| Compound | Symmetry | Case | Theory | Remark | Closest gold–oxygen distance, charge state +3 [Å] | Distance of the Au atom from the lattice site, charge +3 [Å] | Closest gold–oxygen distance, charge state +1 [Å] | Distance of the Au atom from the lattice site, charge +1 [Å] | Closest gold–oxygen distance, charge state -1 [Å] | Distance of the Au atom from the lattice site, charge -1 [Å] |
|---|---|---|---|---|---|---|---|---|---|---|
| HfO₂ | P4₂/nmc | Hf-site Au | hybrid DFT (HSE06) | this charge state isn't settled | 1.92 | 0.28 | 1.96 | 0.47 | 1.96 | 0.42 |